Calculated properties

monoclinic W2Mo2CrC5 [Cm] by PET-OMat-S (machine-learned potential) => shear modulus (Hill average) 236.1 GPa, Young's modulus (Hill average) 577.8 GPa, highest zone-centre vibration of the computed cell 676.4 cm⁻¹, energy relative to the Amm2 order with 25% unlike pairs -1.627 meV/atom, Poisson's ratio (Hill average) 0.224, longitudinal speed of sound in a polycrystal 7.745 km/s